second intermediate in the aqueous cleavage of the Si-O bond of Si(OH)F2-OSiH3 (a cluster model of SiO2) by acid hydrolysis with H3O⁺, 3 further explicit waters, etchant at 1 mol/L, associative path; at this point: adduct
functional: ωB97M-V/SMD//B3LYP-D4
Si-O Wiberg bond order (bond to the leaving group): 0.41
intrinsic atomic orbital charge on the central Si: 2.01 e
intrinsic atomic orbital charge on the leaving O: -0.84 e

third transition state in the aqueous cleavage of the Si-O bond of Si(OH)2-O in the ring Si(OH)2O(Si(OH)2O)3 (a cluster model of SiO2) by HF with H3O⁺, 3 further explicit waters, etchant at 1 mol/L, its parts already together, associative path; at this point: H transfer
functional: ωB97M-V/SMD//B3LYP-D4
Si-O Wiberg bond order (bond to the leaving group): 0.43
intrinsic atomic orbital charge on the central Si: 1.92 e
intrinsic atomic orbital charge on the leaving O: -0.94 e

first transition state in the aqueous cleavage of the Si-O bond of Si(OSi(OH)3)2(OH)-OSi(OH)3 (a cluster model of SiO2) by acid hydrolysis with H3O⁺, 3 further explicit waters, etchant at 1 mol/L, associative path; at this point: Si-O forms
functional: ωB97M-V/SMD//B3LYP-D4
Si-O Wiberg bond order (bond to the leaving group): 0.60
intrinsic atomic orbital charge on the central Si: 1.92 e
intrinsic atomic orbital charge on the leaving O: -1.00 e
Si-O Wiberg bond order (forming bond): 0.20

second intermediate (Int2) for H2F3⁻ attack on Si(OSiH3)F2-OSiH3 (a cluster representing SiO2) leading to Si–O bond rupture in water, 3 further explicit waters, etchant at 1 mol/L, associative path; at this point: adduct
functional: ωB97M-V/SMD//B3LYP-D4
Si-O Wiberg bond order (bond to the leaving group): 0.48
intrinsic atomic orbital charge on the central Si: 1.95 e
intrinsic atomic orbital charge on the leaving O: -0.95 e

third intermediate in the aqueous cleavage of the Si-O bond of Si(OH)2-O in the ring Si(OH)2O(SiH2O)4 (a cluster model of SiO2) by water, 3 further explicit waters, in pure water, associative path; at this point: adduct
functional: ωB97M-V/SMD//B3LYP-D4
Si-O Wiberg bond order (bond to the leaving group): 0.34
intrinsic atomic orbital charge on the central Si: 1.88 e
intrinsic atomic orbital charge on the leaving O: -0.85 e

first intermediate in the aqueous cleavage of the Si-O bond of SiF3-OB(OH)3⁻ (a cluster model of borosilicate glass) by H3PO4, 3 further explicit waters, etchant at 1 mol/L, associative path; at this point: adduct
functional: ωB97M-V/SMD//B3LYP-D4
Si-O Wiberg bond order (bond to the leaving group): 0.72
intrinsic atomic orbital charge on the central Si: 2.01 e
intrinsic atomic orbital charge on the leaving O: -0.92 e

first intermediate on the reaction path for Si–O cleavage by NH2O⁻(aq) in SiO2 modeled as the Si(OSiH3)F2-OSiH3 cluster, 3 further explicit waters, etchant at 1 mol/L, associative path; at this point: adduct
functional: ωB97M-V/SMD//B3LYP-D4
Si-O Wiberg bond order (bond to the leaving group): 0.65
intrinsic atomic orbital charge on the central Si: 1.93 e
intrinsic atomic orbital charge on the leaving O: -1.01 e

intermediate in the aqueous cleavage of the Si-O bond of Si(OCH3)2(CH2OC(O)(C(CH3)(=CH2)))-OCH3 by OH⁻, 3 further explicit waters, etchant at 1 mol/L, associative path; at this point: adduct
functional: ωB97M-V/SMD//B3LYP-D4
Si-O Wiberg bond order (bond to the leaving group): 0.52
intrinsic atomic orbital charge on the central Si: 1.72 e
intrinsic atomic orbital charge on the leaving O: -0.74 e

second transition state in the aqueous cleavage of the Si-O bond of SiF3-OSi(NH2)3 (a cluster model of silicon oxynitride) by HF, 3 further explicit waters, etchant at 1 mol/L, associative path; at this point: 2 H transfers
functional: ωB97M-V/SMD//B3LYP-D4
Si-O Wiberg bond order (bond to the leaving group): 0.67
intrinsic atomic orbital charge on the central Si: 2.03 e
intrinsic atomic orbital charge on the leaving O: -1.02 e

third transition state in the aqueous cleavage of the Si-O bond of Si(OSiH3)2(NH2)-OSiH3 (a cluster model of silicon oxynitride) by HF with H3O⁺, 3 further explicit waters, etchant at 1 mol/L, its parts already together, associative path; at this point: H transfer
functional: ωB97M-V/SMD//B3LYP-D4
Si-O Wiberg bond order (bond to the leaving group): 0.49
intrinsic atomic orbital charge on the central Si: 1.84 e
intrinsic atomic orbital charge on the leaving O: -0.90 e

the first transition state in the aqueous cleavage of the Si-O bond of SiF3-OB(OH)3⁻ (a cluster model of borosilicate glass) by F⁻, 3 further explicit waters, etchant at 1 mol/L, associative path; at this point: Si-F forms
functional: ωB97M-V/SMD//B3LYP-D4
remark: continuum solvation is poor at so high a charge
Si-O Wiberg bond order (bond to the leaving group): 0.89
intrinsic atomic orbital charge on the central Si: 2.07 e
intrinsic atomic orbital charge on the leaving O: -0.93 e
Si-F Wiberg bond order (forming bond): 0.11

second intermediate in the aqueous cleavage of the Si-O bond of Si(OH)3-OAl(OH)2(H2O) (a cluster model of a silicate of Al) by HF2⁻, 3 further explicit waters, etchant at 1 mol/L, associative path; at this point: adduct
functional: ωB97M-V/SMD//B3LYP-D4
Si-O Wiberg bond order (bond to the leaving group): 0.44
intrinsic atomic orbital charge on the central Si: 1.92 e
intrinsic atomic orbital charge on the leaving O: -0.89 e
Si-F Wiberg bond order (new bond): 0.49

second transition state in the aqueous cleavage of the Si-O bond of Si(OSiH3)2(CH3)-OSiH3 (a cluster model of a low-k organosilicate) by HF with acetic acid, 3 further explicit waters, etchant at 1 mol/L, its parts already together, associative path; at this point: H transfer
functional: ωB97M-V/SMD//B3LYP-D4
Si-O Wiberg bond order (bond to the leaving group): 0.41
intrinsic atomic orbital charge on the central Si: 1.81 e
intrinsic atomic orbital charge on the leaving O: -0.90 e

second transition state in the aqueous cleavage of the Si-O bond of SiF3-OGe(OH)3 (a cluster model of SiGe's oxide) by water, 3 further explicit waters, in pure water, associative path; at this point: H transfer
functional: ωB97M-V/SMD//B3LYP-D4
Si-O Wiberg bond order (bond to the leaving group): 0.70
intrinsic atomic orbital charge on the central Si: 2.02 e
intrinsic atomic orbital charge on the leaving O: -0.98 e

first intermediate in the aqueous cleavage of the Si-O bond of Si(OH)3-OGe(OH)3 (a cluster model of SiGe's oxide) by water (helped by H3PO4), 3 further explicit waters, etchant at 1 mol/L, associative path; at this point: adduct
functional: ωB97M-V/SMD//B3LYP-D4
Si-O Wiberg bond order (bond to the leaving group): 0.70
intrinsic atomic orbital charge on the central Si: 1.88 e
intrinsic atomic orbital charge on the leaving O: -0.98 e

second intermediate state on the reaction path for Si–O bond rupture by HF in water-solvated Si(OSiH3)3-OSiH3 (cluster model for SiO2), 3 further explicit waters, etchant at 1 mol/L, associative path; at this point: adduct
functional: ωB97M-V/SMD//B3LYP-D4
Si-O Wiberg bond order (bond to the leaving group): 0.35
intrinsic atomic orbital charge on the central Si: 1.91 e
intrinsic atomic orbital charge on the leaving O: -0.85 e
Si-F Wiberg bond order (new bond): 0.52

first transition state for cleavage of the Si–O bond in the SiO2 cluster model Si(OH)3-OSiH3 by OH⁻ in aqueous solution, 3 further explicit waters, etchant at 1 mol/L, associative path; at this point: Si-O forms and H transfer
functional: ωB97M-V/SMD//B3LYP-D4
Si-O Wiberg bond order (bond to the leaving group): 0.64
intrinsic atomic orbital charge on the central Si: 1.88 e
intrinsic atomic orbital charge on the leaving O: -1.03 e
Si-O Wiberg bond order (forming bond): 0.23

second transition state in the aqueous cleavage of the Si-O bond of Si(OH)3-OH by HF, 3 further explicit waters, etchant at 1 mol/L, associative path; at this point: H transfer
functional: ωB97M-V/SMD//B3LYP-D4
Si-O Wiberg bond order (bond to the leaving group): 0.49
intrinsic atomic orbital charge on the central Si: 1.92 e
intrinsic atomic orbital charge on the leaving O: -0.82 e

the third transition state in the aqueous cleavage of the Si-O bond of SiF3-OB(OH)3⁻ (a cluster model of borosilicate glass) by water, 3 further explicit waters, in pure water, associative path; at this point: H transfer
functional: ωB97M-V/SMD//B3LYP-D4
Si-O Wiberg bond order (bond to the leaving group): 0.63
intrinsic atomic orbital charge on the central Si: 2.00 e
intrinsic atomic orbital charge on the leaving O: -0.83 e

the third intermediate in the aqueous cleavage of the Si-O bond of Si(OSiH3)F2-OSiH3 (a cluster model of SiO2) by water, 3 further explicit waters, in pure water, associative path; at this point: adduct
functional: ωB97M-V/SMD//B3LYP-D4
Si-O Wiberg bond order (bond to the leaving group): 0.41
intrinsic atomic orbital charge on the central Si: 1.98 e
intrinsic atomic orbital charge on the leaving O: -0.85 e

intermediate in the aqueous cleavage of the Si-O bond of Si(OSiH3)2(OH)-OSiH3 (a cluster model of SiO2) by HO2⁻ (keeping its O-O bond), 3 further explicit waters, etchant at 1 mol/L, associative path; at this point: adduct
functional: ωB97M-V/SMD//B3LYP-D4
Si-O Wiberg bond order (bond to the leaving group): 0.66
intrinsic atomic orbital charge on the central Si: 1.84 e
intrinsic atomic orbital charge on the leaving O: -1.02 e

fourth transition state in the aqueous cleavage of the Si-O bond of Si(OH)F2-OSiH3 (a cluster model of SiO2) by H2F3⁻, 3 further explicit waters, etchant at 1 mol/L, associative path; at this point: H transfer
functional: ωB97M-V/SMD//B3LYP-D4
Si-O Wiberg bond order (bond to the leaving group): 0.44
intrinsic atomic orbital charge on the central Si: 1.98 e
intrinsic atomic orbital charge on the leaving O: -0.91 e

intermediate in the aqueous cleavage of the Si-O bond of Si(OSiH3)3-OH (a cluster model of SiO2) by acetic acid, 3 further explicit waters, etchant at 1 mol/L, associative path; at this point: adduct
functional: ωB97M-V/SMD//B3LYP-D4
Si-O Wiberg bond order (bond to the leaving group): 0.40
intrinsic atomic orbital charge on the central Si: 1.87 e
intrinsic atomic orbital charge on the leaving O: -0.71 e

first intermediate on the reaction path for Si–O cleavage by H2F3⁻(aq) in SiO2 modeled as the SiF3-OSi(OH)3 cluster, 3 further explicit waters, etchant at 1 mol/L, associative path; at this point: adduct
functional: ωB97M-V/SMD//B3LYP-D4
Si-O Wiberg bond order (bond to the leaving group): 0.68
intrinsic atomic orbital charge on the central Si: 2.06 e
intrinsic atomic orbital charge on the leaving O: -1.03 e

first transition state in the aqueous cleavage of the Si-O bond of Si(CH2Cl)(OH)2-OSiH3 (a cluster model of a low-k film or a silane's monolayer) by HF, 3 further explicit waters, etchant at 1 mol/L, associative path; at this point: Si-F forms and 2 H transfers
functional: ωB97M-V/SMD//B3LYP-D4
Si-O Wiberg bond order (bond to the leaving group): 0.61
intrinsic atomic orbital charge on the central Si: 1.80 e
intrinsic atomic orbital charge on the leaving O: -1.04 e
Si-F Wiberg bond order (forming bond): 0.34

second intermediate in the aqueous cleavage of the Si-O bond of Si(CH2Cl)(OH)2-OSiH3 (a cluster model of a low-k film or a silane's monolayer) by water, 3 further explicit waters, in pure water, associative path; at this point: adduct
functional: ωB97M-V/SMD//B3LYP-D4
Si-O Wiberg bond order (bond to the leaving group): 0.35
intrinsic atomic orbital charge on the central Si: 1.78 e
intrinsic atomic orbital charge on the leaving O: -0.84 e

third transition state in the aqueous cleavage of the Si-O bond of SiF3-OSi(OH)3 (a cluster model of SiO2) by water (helped by NH4⁺), 3 further explicit waters, etchant at 1 mol/L, associative path; at this point: H transfer
functional: ωB97M-V/SMD//B3LYP-D4
Si-O Wiberg bond order (bond to the leaving group): 0.44
intrinsic atomic orbital charge on the central Si: 2.03 e
intrinsic atomic orbital charge on the leaving O: -0.90 e

fifth transition state in the aqueous cleavage of the Si-O bond of Si(NHSiH3)2(OH)-OSiH3 (a cluster model of silicon oxynitride) by HF with H3O⁺, 3 further explicit waters, etchant at 1 mol/L, its parts already together, associative path; at this point: Si-O breaks
functional: ωB97M-V/SMD//B3LYP-D4
Si-O Wiberg bond order (bond to the leaving group): 0.07
intrinsic atomic orbital charge on the central Si: 1.87 e
intrinsic atomic orbital charge on the leaving O: -0.90 e

second intermediate in the aqueous cleavage of the Si-O bond of Si(OSiH3)3-OH (a cluster model of SiO2) by HF with acetic acid, 3 further explicit waters, etchant at 1 mol/L, its parts already together, associative path; at this point: adduct
functional: ωB97M-V/SMD//B3LYP-D4
Si-O Wiberg bond order (bond to the leaving group): 0.41
intrinsic atomic orbital charge on the central Si: 1.91 e
intrinsic atomic orbital charge on the leaving O: -0.70 e
Si-F Wiberg bond order (new bond): 0.48

the third intermediate in the aqueous cleavage of the Si-O bond of SiF3-OSi(OH)2F (a cluster model of SiO2) by HF, 3 further explicit waters, etchant at 1 mol/L, associative path; at this point: adduct
functional: ωB97M-V/SMD//B3LYP-D4
Si-O Wiberg bond order (bond to the leaving group): 0.38
intrinsic atomic orbital charge on the central Si: 2.01 e
intrinsic atomic orbital charge on the leaving O: -0.86 e

fourth intermediate in the aqueous cleavage of the Si-O bond of Si(OSiH3)2(NH2)-OSiH3 (a cluster model of silicon oxynitride) by H3PO4, 3 further explicit waters, etchant at 1 mol/L, associative path; at this point: adduct
functional: ωB97M-V/SMD//B3LYP-D4
Si-O Wiberg bond order (bond to the leaving group): 0.38
intrinsic atomic orbital charge on the central Si: 1.79 e
intrinsic atomic orbital charge on the leaving O: -0.82 e

the third transition state in the aqueous cleavage of the Si-O bond of Si(OH)3-OGe(OH)3 (a cluster model of SiGe's oxide) by water, 3 further explicit waters, in pure water, associative path; at this point: H transfer
functional: ωB97M-V/SMD//B3LYP-D4
Si-O Wiberg bond order (bond to the leaving group): 0.43
intrinsic atomic orbital charge on the central Si: 1.88 e
intrinsic atomic orbital charge on the leaving O: -0.86 e